Computed values

Crystal & System & Method & Remark & Result \\
\hline
amorphous mixed oxide of indium, gallium and zinc in the atomic proportions 3:2:1 & O atom (bonded to 3 In, 1 Ga and 1 Zn; 3.91 Å from the defect) at interstitial H (charge +1; as a hydroxyl; nearest metals Zn at 2.3 Å, Ga at 2.4 Å, In at 2.6 Å, Ga at 3.0 Å and In at 3.0 Å) & HSE06 on r²SCAN geometries & such values missed their lab check; a learned potential made the glass & oxygen-17 quadrupolar coupling C_Q -2.97 MHz \\
amorphous mixed oxide of indium, gallium and zinc in the atomic proportions 1:1:4 & O atom (bonded to 1 In and 3 Zn; 3.09 Å from the defect) at an O vacancy (charge 0; the missing O was bonded to 1 In and 3 Zn; nearest metals Zn at 1.5 Å, Zn at 1.6 Å, Zn at 1.6 Å, In at 2.4 Å and Zn at 3.6 Å) & DFT (r2SCAN) & such values missed their lab check; a learned potential made the glass & oxygen-17 quadrupolar coupling C_Q 1.21 MHz; EFG asymmetry parameter η 0.78 \\